Crystal	Case	Functional	Remark	Result
amorphous ternary oxide containing indium and gallium in a mole ratio of 1 to 5	Ga atom (bonded to 6 O; 3.74 Å from the defect) at interstitial H (charge -1; as H on metal; nearest metals Ga at 1.7 Å, In at 2.0 Å, Ga at 3.1 Å, Ga at 3.2 Å and Ga at 3.2 Å)	HSE06 on r2SCAN geometries	such values missed their lab check; a learned potential made the glass; usually not the lowest form at this charge; includes a lasting rearrangement of the glass	C_Q(⁷¹Ga) -8.4 MHz
low-density amorphous structure of InGaZnO4 at 4.75 grams per cubic centimetre	Ga atom (bonded to 4 O; 3.97 Å from the defect) at an O vacancy holding one H (charge +1; as H on metal; the missing O was bonded to 1 Ga and 2 Zn; nearest metals Ga at 1.8 Å, Zn at 2.1 Å, Zn at 2.8 Å, In at 3.1 Å and Ga at 3.7 Å)	HSE06 on r2SCAN geometries	such values missed their lab check; a learned potential made the glass	C_Q(⁷¹Ga) 35.3 MHz
Si nitride Si-N bond cleavage by HF2⁻ (Si(OH)2F-NHSiH3 cluster, aqueous phase)	3 additional explicit water molecules, 1 M etchant, associative mechanism	B3LYP-D4/C-PCM	this method missed its lab check; ωB97M-V's Si-N barriers are far below those from measured etch rates	free-energy increase ΔG at 25 °C between the two states identified by ωB97M-V as setting the barrier 37.9 kJ mol⁻¹
gas-phase dissociative ionization e⁻ + InMe2(OtBu) → InMe2⁺ + OtBu + 2 e⁻	-	B2GP-PLYP-D3(BJ)//ωB97X-D3(BJ)	not checked against measurements	thermochemical threshold at 0 K 9.33 eV
Hf0.5Zr0.5O2 (polar orthorhombic Pca2₁) doped with Sr on 3.12% of the cation sublattice and charge-balanced by vacancies on 1.56% of O sites	single-domain (001) epitaxial film at -3% in-plane biaxial strain, single Zr16Hf15SrO63 SQS, 1 ∥ long axis, 3 ∥ polarization defined relative to the fluorite phase	r2SCAN	not checked against measurements	elastic tensor component C11 451 GPa; elastic tensor component C22 375 GPa; elastic tensor component C33 414 GPa; elastic tensor component C23 151 GPa; elastic tensor component C13 144 GPa; elastic tensor component C12 205 GPa
densified glassy SiO2	one N2 molecule	r2SCAN+rVV10	not checked against measurements; the glass is a bond-switching model	5-cell median of the bottleneck energy on the easiest permeation path through the glass, relative to the permeant in vacuum 2.02 eV; activation energy for permeation with ZPE correction (peak of the most favourable route through the glass, measured from the free gas, median across 5 cells) 2.09 eV; median diffusion activation energy E_D (5 cells, maximum along the most favourable pathway through the glass, measured from the most stable site) 1.99 eV; ZPE-corrected diffusion barrier (highest point on the lowest-barrier path through the glass, relative to the most stable site, median of 5 cells) 2.01 eV
gas-phase dissociation LaCl3(NCMe) → LaCl3 + MeCN	NCMe: acetonitrile	r2SCAN-D4//ωB97X-D3(BJ)	not checked against measurements	dissociation energy at 0 K 1.12 eV
polar orthorhombic (Pca21) Hf0.5Zr0.5O2 with Ga on 12.5% of the cation sites and Nb on 12.5% of the cation sites	stress-free, one SQS (Hf12Zr12Ga4Nb4O64), homogeneous switching, polar layers become spacers and spacers become polar	PBEsol	not checked against measurements; another path to the same state is lower	switching barrier E_b 38.6 meV per formula unit